First-principles data

With r²SCAN+rVV10, we obtain for Bi4SbAs3 (space group R3m) (remark: doubtful: it includes the strain energy of another functional's geometry) an enthalpy of mixing ΔH_mix from the R3m end members BiSb and BiAs of 21.96 meV atom⁻¹.
With r²SCAN+rVV10, we obtain for Bi2SbAs (space group Pm) (remark: doubtful: it includes the strain energy of another functional's geometry) an enthalpy of mixing ΔH_mix from the R3m end members BiSb and BiAs of 24.65 meV atom⁻¹.